First-principles data

With SCAN0, we obtain for Sb2SnTe4Se (space group P1) (remark: doubtful: it includes the strain energy of another functional's geometry) an energy of mixing from Sb2SnSe5 and Sb2SnTe5 in the P1 structure of -4.655 meV/atom.